First-principles data

Q: What does r²SCAN+D3(BJ) give for the titanium sulfide TiS3 (space group Cmcm, #63) ((010) biaxial strain, ε = -1.5%)?
A: The lowest zone-center optical phonon frequency (negative if imaginary) is 64.83 cm-1.